Calculated properties

PBEsol gives a NpPd2Ge2(1 0 0) slab (I4/mmm) (slab thickness = 4.1 Å) a net magnetic moment μ of 0.83 Bohr magnetons per atom. HSE06+D3(BJ) gives a sheet of PdCuBr6 (C2/m) (2 layers) a net magnetic moment μ of 0.12 Bohr magnetons per atom. HSE06 predicts that a Fe3B4(0 1 0) slab (Immm) (slab thickness = 5.9 Å) has a net magnetic moment μ of 0.88 Bohr magnetons per atom. BEEF-vdW gives GeCr2VSe4S2 (P1) a net magnetic moment μ of 0.73 Bohr magnetons per atom. PBEsol+SOC gives Fe2PtPdNi2 (P4/mmm) a net magnetic moment μ of 1.24 Bohr magnetons per atom. SCAN+rVV10 gives IrCo4 (I4/m) a net magnetic moment μ of 1.67 Bohr magnetons per atom. r2SCAN predicts that LaY5Ir2O14 (C2/m) has a net magnetic moment μ of 0.18 Bohr magnetons per atom. PBEsol predicts that a Rh5Co(10-10) slab (P-3m1) (slab thickness = 9.2 Å) has a net magnetic moment μ of 0.33 Bohr magnetons per atom. r2SCAN predicts that Fe8Sn (I4/mmm) (remark: doubtful: it relaxed to a cell whose proportions differ from the given one's by over 8%) has a net magnetic moment μ of 2.41 Bohr magnetons per atom. HSE06+D3(BJ) gives NbV3S12 (P1) (remark: doubtful) a net magnetic moment μ of 0.00 Bohr magnetons per atom. PBEsol predicts that the (001) surface of FeB (Pnma) (7.9 Å film) has a net magnetic moment μ of 0.80 Bohr magnetons per atom. WC predicts that Mg2MnGaN4 (Pmn21) has a net magnetic moment μ of 0.25 Bohr magnetons per atom. PBEsol predicts that K2FeRuO6 (R-3m) has a net magnetic moment μ of 0.36 Bohr magnetons per atom. HISS predicts that a EuPdGe3(1 0 0) slab (I4mm) (slab thickness = 4.4 Å) has a net magnetic moment μ of 1.49 Bohr magnetons per atom. r2SCAN gives a Fe4IrAl5(1 1 0) slab (P4/mmm) (slab thickness = 4.1 Å) a net magnetic moment μ of 1.04 Bohr magnetons per atom. PBEsol+SOC gives SmTiGe (I4/mmm) a net magnetic moment μ of 2.20 Bohr magnetons per atom.